Cl-doped Rh(100) (one substitutional dopant, site 3.7 Å below the surface); rev-vdW-DF2; Cl height above the topmost atoms of the clean surface: -3.28 Å; off-center displacement of Cl: 0.45 Å; distance between Cl and the closest Rh atom: 2.46 Å; QTAIM charge of Cl: -0.35 e; maximum host-atom displacement Δr<sub>max</sub>: 0.08 Å
chlorine interstitial in the subsurface region of CoSi<sub>2</sub>(111) (Si-terminated), Cl coverage of 2.0 atoms/nm², most favorable site at most 2.58 Å beneath the surface; rev-vdW-DF2 (remark: metastable, as a structure with a displaced host atom lies over 1 eV lower); Cl height above the topmost atoms of the clean surface: -1.63 Å; distance between Cl and the closest Co atom: 2.06 Å; distance between Cl and the closest Si atom: 2.13 Å; QTAIM charge of Cl: -0.94 e